First-principles data

1. isolated slab with 6 metal-atom layers built from bulk P21/c HfO₂ in the (001) orientation, p(2×1), clean surfaces, 1 Y on Hf sites plus 1 H interstitial per 53 Å², dopants in the central layers: r2SCAN on r2SCAN+rVV10 geometries (remark: not checked against measurements) E_sol relative to bixbyite Y₂O₃ and H₂O (taken up) and monoclinic HfO₂ (given off) 0.354 eV per Y, absolute change in vacuum-level offset upon doping 0.28 eV
2. freestanding AlN thin film with (0001) orientation and 7 cation layers derived from the wurtzite structure (P63mc), 2×2 periodicity with 3 × (OH⁻ on the positive-polarization face + H⁺ on the negative-polarization face), Y_Al doping of 1 per 33 Å² cell in the middle layers: r2SCAN+rVV10 (remark: not checked against measurements) solution energy (taking up rock-salt YN and giving off wurtzite AlN) 2.687 eV per Y
3. isolated slab with 6 metal-atom layers built from bulk P21/c ZrO₂ in the (-111) orientation, each face with 2 H₂O taken up, 2 Y-for-Zr substitution plus 1 O vacancy per 44 Å² cell, subsurface dopants in the second cation layer: LDA on r2SCAN+rVV10 geometries (remark: not checked against measurements) dopant formation energy with bixbyite Y₂O₃ as source and monoclinic ZrO₂ as sink 0.372 eV per Y
4. freestanding GaN thin film with (10-10) orientation and 6 cation layers derived from the wurtzite structure (P63mc), 2×1 cell, bare, 1 Y_Ga per 33 Å² cell, dopants in the outermost cation layer: r2SCAN+rVV10 (remark: not checked against measurements) solution energy (taking up rock-salt YN and giving off wurtzite GaN) 0.238 eV per Y, vacuum-level offset of the doped film minus that of the undoped film (dopant-side face relative to the opposite face) -2.28 eV